Simulation summary

wurtzite gallium nitride, Ga vacancy defect complexed with a Sc substitutional on Ga, charge -1, spin 1, about Cs symmetry, nucleus: Ga with 4 N at 1.85 to 1.98 Å, 3.31 Å from the atom with the most spin, mean of 2 alike; HSE (remark: the isotropic part lacks core polarization); principal value of A(⁶⁹Ga) closest to zero: -5.38 MHz; intermediate-magnitude principal value of the ⁶⁹Ga hyperfine tensor: -5.50 MHz; ⁶⁹Ga principal hyperfine coupling constant (largest in magnitude): -6.09 MHz